First-principles data

ordered BeSn0.5Ge0.5P2 (#82), (001) face, outermost layer a half-occupied layer of P, subsurface BeGe, from the bulk band edges
functional: HSE06
EA: 4.3 eV

ordered Mg0.5Zn0.5S (#115), (100) face, outermost layer MgS, subsurface ZnS, from the bulk band edges
functional: HSE06
EA: 2.9 eV

rhodochrosite (manganous carbonate), (10-14) face, outermost layer O, subsurface MnCO, from the bulk band edges
functional: r²SCAN+U
EA: 2.0 eV

Ba2(NO3)(OH)3 (#189), (20-21) face, outermost layer a half-occupied layer of OH, subsurface O, from the bulk band edges
functional: HSE06
EA: 2.0 eV

ScIn(BO3)2 (R-3), (01-12) surface, ending in half a plane of O over half a plane of B2O2, half a plane of O and ScIn, from the bulk band edges
functional: HSE06
EA: 3.1 eV

kappa-aluminum(III) oxide, (010) face, outermost layer O, subsurface a half-occupied layer of O and Al, from the bulk band edges
functional: HSE06
EA: 2.1 eV
experiment: Al2O3 (amorphous): electron affinity 3 eV

Mn3CrO6 (#148), (01-12) face, outermost layer O, subsurface O and Mn, from the bulk band edges
functional: HSE06
EA: 4.2 eV

Mg2SeS (R-3m), (10-17) surface, ending in half a plane of S over Mg, from the bulk band edges
functional: r²SCAN
EA: 3.1 eV

Cu2CdSiTe2S2 (#5), (100) face, outermost layer a half-occupied layer of Cu, subsurface Te, from the bulk band edges
functional: HSE06
EA: 3.5 eV

AlGeTe3 (#162), (10-11) face, outermost layer Te, subsurface Ge, from the bulk band edges
functional: r²SCAN+rVV10
EA: 4.3 eV

Ti2Ni2GaSb (I-42d), (112) surface, ending in Ti over Ti and 2 Ni, from the bulk band edges
functional: HSE06
EA: 3.3 eV

ordered AlSb0.75As0.25 (#215), (210) face, outermost layer Al, subsurface SbAs, from the bulk band edges
functional: r²SCAN+rVV10
EA: 3.8 eV

K2SnSe3 (#2), (110) face, outermost layer K, subsurface Se, from the bulk band edges
functional: r²SCAN+rVV10
EA: 2.9 eV

Ca2ScRuO6 (#14), (010) face, outermost layer O, subsurface O and Ca, from the bulk band edges
functional: HSE06
EA: 4.6 eV

RbCdBr3 (Pnma), (001) surface, ending in Br over Cd, from the bulk band edges
functional: r²SCAN+rVV10
EA: 3.8 eV

SrInF5 (#15), (110) face, outermost layer F, subsurface F and F, from the bulk band edges
functional: HSE06
EA: 5.3 eV

YBO2Te (#36), (120) face, outermost layer Te (out of YTe), subsurface O, B, Y (out of YTe) and O, from the bulk band edges
functional: HSE06
EA: 3.5 eV

LaY3O6 (C2), (20-1) surface, ending in YO3 over 2 La, from the bulk band edges
functional: HSE06
EA: 0.1 eV

RbGaCr2O8 (#12), (11-2) face, outermost layer O, subsurface O and 2 O, from the bulk band edges
functional: HSE06
EA: 5.0 eV

La3AgGeS7 (#173), (10-10) face, outermost layer a half-occupied layer of Ag, subsurface S, from the bulk band edges
functional: HSE06
EA: 2.6 eV

Mg2GaPN4 (#31), (230) face, outermost layer MgGa (out of Mg4Ga2P2N4), subsurface N, N, Mg3GaP2N4 (out of Mg4Ga2P2N4) and N, from the bulk band edges
functional: r²SCAN
EA: 1.3 eV

Lu6Ge4O17 (P2/c), (10-1) surface, ending in O (out of LuO3) over O, Ge, Lu, 2 O, LuO2 (out of LuO3) and LuO, from the bulk band edges
functional: HSE06
EA: 2.7 eV

Ba9Ge4O (I4/m), (110) surface, ending in Ba over Ge, from the bulk band edges
functional: HSE06
EA: 1.7 eV

LiMg(NH3)2(BH4)3 (P63/m), (10-10) surface, ending in 2 H over H, from the bulk band edges
functional: r²SCAN
EA: -0.6 eV